Simulation summary

With r2SCAN-L, we obtain for Al4Ir2Fe (space group I4/mmm) (on the lattice of FeCo2Al4) a net magnetic moment μ of 0.00 Bohr magnetons per atom.
Calculations on NbVSe2Te2 (space group P-6m2) with rev-vdW-DF2 yield a net magnetic moment μ of 0.15 Bohr magnetons per atom.